Simulation summary

α-cristobalite SiO2(101) with 4.9 single silanols per nm², band of the Si-O stretch of O bonded to Hf and Si (one mode per cell) at the reacting site after the step O-H* + HfCp(NMe2)3 → O-Hf(NMe2)3* + CpH, 1.6 nm² cell; rev-vdW-DF2 (remark: not checked against measurements; the product may have lower forms); IR intensity per cell with the field normal to the surface: 270 km/mol